With r2SCAN, we obtain for GaN (P63mc) (WZ, [10-10] tension, other σ_ij = 0) a length of the most stretched Ga–N bond at 12.5% tensile strain of 2.088 angstrom, a length of the most stretched Ga–N bond at 15% tensile strain of 2.137 angstrom, a length of the most stretched Ga–N bond at 17.5% tensile strain of 2.203 angstrom, a length of the most stretched Ga–N bond at 20% tensile strain of 2.299 angstrom and a length of the most stretched Ga–N bond at 22.5% tensile strain of 2.578 angstrom.